Computed values

amorphous Si3N4 with 4.3 NH2 and 4.3 NH per nm², reaction N-H* + Hf(NMe2)4 → N-Hf(NMe2)3* + HNMe2 (Hf(NMe2)4 = tetrakis(dimethylamido)hafnium), 1.16 nm² cell / r2SCAN+rVV10 (remark: includes a surface proton's move; its edge-sharing tetrahedra may be unusually reactive; one patch of a glass that a learned potential made; the slab has a lower form) / final-state (FS) bond length of the new Hf–N bond: 2.28 Å